With GGA-PBEsol, we obtain for MoP2 in Cmc21 a mean atomic volume of 14.4 Å³/atom.

With PET-MAD-S 1.6 (machine-learned potential), we obtain for La2BaO4 in No. 63 (+1.5% strain applied along the [100] axis) a mean atomic volume of 18.5 Å³/atom.

Calculations on ordered Al0.5Ga1.5O3 in No. 146 with GGA-PBEsol yield a mean atomic volume of 9.4 Å³/atom.

Calculations on Mo2W3Ta3 in No. 35 with GGA-PBEsol yield a mean atomic volume of 16.2 Å³/atom.

With PET-OMat-S (machine-learned potential), we obtain for In2B3N5 in No. 119 a mean atomic volume of 9.2 Å³/atom.

With BEEF-vdW, we obtain for W2Mo2S5Te3 in P3m1 (-1.6% uniaxial strain along [11-20]) a mean atomic volume of 21.5 Å³/atom.

With HSE03, we obtain for Ga2Hf3 in No. 127 a mean atomic volume of 19.4 Å³/atom.

With r²SCAN, we obtain for PtZrGe2 in No. 129 (external pressure of 4 GPa) a mean atomic volume of 16.9 Å³/atom.

Calculations on Co9TaHf2 in No. 166 (+0.75% (0001) biaxial strain) with GGA-PBEsol yield a mean atomic volume of 12.2 Å³/atom.

Calculations on Au2PtLa in No. 15 with r²SCAN yield a mean atomic volume of 21.7 Å³/atom.

With r²SCAN, we obtain for NiPt4Ti5Ge5 in No. 160 (external pressure of 1.5 GPa) a mean atomic volume of 16.9 Å³/atom.

Calculations on PtRhNiAl3 in Pmmm with r²SCAN yield a mean atomic volume of 13.1 Å³/atom.